- Ta$_3$B$_4$ (Immm, no. 71): RPBE (remark: not checked against measurements) Sharvin conductance per unit area through the (001) plane 0.611 ×10¹⁵ S/m², Sharvin conductance per unit area through the (100) plane 0.793 ×10¹⁵ S/m², Sharvin conductance per unit area through the (010) plane 0.709 ×10¹⁵ S/m², Sharvin conductance per unit area through the (110) plane 0.713 ×10¹⁵ S/m², Sharvin conductance per unit area through the (101) plane 0.786 ×10¹⁵ S/m², Sharvin conductance per unit area through the (011) plane 0.705 ×10¹⁵ S/m²
- La$_3$Rh$_4$Ge$_4$ (Immm, no. 71), r2SCAN structure, axes a < b < c: r2SCAN + SOC Sharvin conductance per unit area through the (001) plane 0.173 ×10¹⁵ S/m², Sharvin conductance per unit area through the (100) plane 0.388 ×10¹⁵ S/m², Sharvin conductance per unit area through the (010) plane 0.344 ×10¹⁵ S/m², Sharvin conductance per unit area through the (110) plane 0.363 ×10¹⁵ S/m², Sharvin conductance per unit area through the (101) plane 0.386 ×10¹⁵ S/m², Sharvin conductance per unit area through the (011) plane 0.341 ×10¹⁵ S/m²
- HfAu3 (Pmmn), with the a axis shorter than b: PBEsol (remark: not checked against measurements) Sharvin conductance per unit area through the (111) plane 0.507 ×10¹⁵ S/m², direction-averaged specific Sharvin conductance 0.527 ×10¹⁵ S/m²
- CaAg2 (Imma): HSE06 (remark: not checked against measurements) Sharvin conductance per unit area through the (001) plane 0.490 ×10¹⁵ S/m², Sharvin conductance per unit area through the (100) plane 0.567 ×10¹⁵ S/m², Sharvin conductance per unit area through the (010) plane 0.434 ×10¹⁵ S/m², Sharvin conductance per unit area through the (110) plane 0.560 ×10¹⁵ S/m², Sharvin conductance per unit area through the (101) plane 0.559 ×10¹⁵ S/m², Sharvin conductance per unit area through the (011) plane 0.457 ×10¹⁵ S/m²